| formula | case | functional | effective coordination number of O | mean bond length of O [Å] |
|---|---|---|---|---|
| antipolar orthorhombic Pbca Hf0.5Zr0.5O2 with a gadolinium cation fraction of 12.5% and a compensating oxygen-vacancy concentration of 3.12% of O sites | fully relaxed, single Hf14Zr14Gd4O62 SQS | r2SCAN+rVV10 | 3.4 | 2.146 |